Simulation summary

formula; space group; functional; remark; enthalpy of mixing ΔH_mix with respect to pure P63/mmc silicon and P63/mmc germanium [meV atom⁻¹]
wurtzite SiGe; P63mc; GGA-PBE; doubtful; 31.43
Si3Ge; P3m1, no. 156; GFN1-xTB (tight binding); -; -66.48